Calculated properties

In-site P near the Al2O3/InP(001) interface with indium-terminated InP, interface 1 (Al2O3 on the upper cation-terminated (001) face of InP), 3.0 Å into InP, bonded to 4 P / HSE06 (remark: one site in one model; a metastable level; includes a wider rearrangement of the stack; this method missed its lab check) / E(+2/+1) − EV, with EV of InP: 0.96 eV / trap depth below the InP conduction band edge, +2/+1 transition: 0.37 eV / E(+2/+1) − EV, with EV of amorphous Al2O3: 2.70 eV / Ec − E(+2/+1), amorphous Al2O3: 2.74 eV